- In₇P₅Sb₂ (space group Cm): HISS (remark: doubtful: the cell isn't fully relaxed) calculated largest spacing between adjacent energy levels near the Fermi level 0.397 eV, calculated HOMO-LUMO energy gap ΔE_HL 0.397 eV